At the DFT-r2SCAN level, SrGeTeO6 [P312] shows an average Bader charge of Sr of 1.72 e, an average Bader charge of Ge of 2.53 e, an average Bader charge of Te of 3.42 e and an average Bader charge of O of -1.28 e.
According to r2SCAN+rVV10, C17H18OS2 [Iba2, No. 45] has an average Bader charge of C of 0.01 e, an average Bader charge of H of 0.05 e, an average Bader charge of O of -1.21 e and an average Bader charge of S of 0.03 e.